First-principles data

r2SCAN+U run on orthorhombic LiCrCl4 [#74], calculated at 300 K finished: median v_g of heat-carrying phonons along the direction of lowest κ = 1.6 km s⁻¹, median phonon scattering time for heat-carrying modes in the direction of poorest heat conduction = 7.7 ps
r2SCAN meta-GGA run on monoclinic ordered NiGe0.5Si0.5 [#11] finished: phonon cutoff energy = 50 meV